{"compound": "Bi2Sb2SeTe5", "system": "Ge dopant on a Sb site in a sheet, 1 in 4", "method": "r2SCAN+rVV10", "vacuum work function [eV]": 5.31}
{"compound": "galena (lead sulphide)", "space_group": "Fm-3m, No. 225", "system": "(110) slab, 8.3 Å film", "experimental value": "PbS (Fm-3m): electron affinity = 4.6 eV (300 K)", "method": "DFT-PBEsol", "electron affinity [eV]": 3.39}
{"compound": "AgInTe2", "space_group": "Fdd2", "experimental value": "AgInTe2 (chalcopyrite, I-42d): density = 6.12 g/cm³ (X-ray)", "method": "DFT-r2SCAN", "a-axis length [angstrom]": 9.219, "b-axis length [angstrom]": 9.221, "lattice constant c [angstrom]": 12.82, "theoretical density [g/cm^3]": 5.824, "⟨d_NN⟩ [angstrom]": 2.801, "In–neighbour distance averaged over the 4 closest atoms [angstrom]": 2.820}
{"compound": "CrRu2Si", "space_group": "Fm-3m", "system": "(110) surface, 8.3 Å film", "method": "DFT-PBE", "remark": "not the ground state", "density of electronic states g(E) within roughly 0.2 eV on either side of the Fermi level [states/eV per atom]": 0.890, "spin polarisation near the Fermi level [%]": 51.99, "maximum spin magnetic moment on a single atom [μ_B]": 2.196}
{"compound": "Zn3S2Se", "space_group": "P3m1, No. 156", "system": "(11-20) slab, 5.8 Å film", "method": "DFT-PBEsol", "E_vac − E_VBM [eV]": 5.87}
{"compound": "ordered AlSe0.5S0.5", "space_group": "P-3m1, No. 164", "method": "PBEsol+D3", "volume [Å³/atom]": 22.5}
{"compound": "Ir2ZnSi2", "space_group": "P-3m1", "system": "(0001) surface, 16.5 Å film", "method": "DFT-PBEsol", "vacuum work function [eV]": 5.12}
{"compound": "LiAuCuIn", "space_group": "F-43m, No. 216", "system": "neutral Cu-on-Li antisite, 32-atom cell", "method": "DFT-PBEsol", "mean outward displacement of first-shell atoms from the defect site [angstrom]": -0.016, "max. displacement of host atoms [angstrom]": 0.025}
{"compound": "CrB-type calcium monosilicide", "system": "(001) slab, 9.7 Å film", "method": "PET-OMAD-S (machine-learned potential)", "surface energy [J/m^2]": 0.90}
{"compound": "KLiZnS2", "space_group": "I-4m2, No. 119", "method": "MS2", "calculated band-gap energy [eV]": 3.10}
{"compound": "Hf2TiC3", "space_group": "P-3m1, No. 164", "system": "neutral C vacancy (next to 6 Hf), 24-atom cell", "method": "DFT-r2SCAN", "density of electronic states g(E) within roughly 0.4 eV on either side of the Fermi level [states/eV per atom]": 0.196}
{"compound": "HfNbS4", "space_group": "P-3m1", "system": "neutral S vacancy (next to 3 Hf), 24-atom cell", "method": "DFT (LDA)", "density of electronic states g(E) within roughly 0.4 eV on either side of the Fermi level [states/eV per atom]": 0.547}